Within r²SCAN, Hf4Co7Ge6 (Im-3m, #229) is found to have a magnetic moment of 0.1 μ_B/atom. InBrF2 (C2/m, #12) was studied in HSE06, where its theoretical bandgap energy equals 4.1 eV.